DFT results

## (101) surface of α-cristobalite SiO₂ with 4.9 Q³ silanols/nm², band of the Si-O stretch of O bonded to Hf and Si (mixed with the Hf-O stretch of O bonded to Hf and Si; one mode per cell) at the reacting site before the step O-HfCl3* + MeOH → O-HfCl2(OMe)* + HCl (earlier: HfCl4 binds at O-H and loses Cl as HCl), simulation cell of 1.6 nm²
DFT (PBEsol) results
remark: not checked against measurements; rough, from few k-points
in-plane IR intensity per cell (x + y): 240 km/mol